formula & case & theory & remark & E$_{vac}$ − E$_{VBM}$ [eV] \\
\hline
SrH$_2$S$_2$ & 2D slab, two layers, turned 180°, H over S & HSE12s & - & 6.0 \\
Ga2TeSe & sheet & LDA & doubtful & 5.3 \\
PbAt$_2$ & 2D slab, two layers, turned 180°, At over At & rev-vdW-DF2 & - & 5.9 \\
LuOBr & 2D slab, two layers, parallel, Br over Lu & mBEEF & - & 7.8 \\
LaFI$_2$ & 2D slab, two layers, turned 180°, I over La & HSE12 & - & 7.4 \\
SnAt$_2$ & 2D slab, two layers, parallel, At over Sn & sX-LDA & - & 6.1 \\
ZrSeHI & sheet, two layers, turned 180°, Se over I & LDA & doubtful & 3.0 \\
CdBr$_2$ & 2D slab & PBEsol+D3 & - & 7.3 \\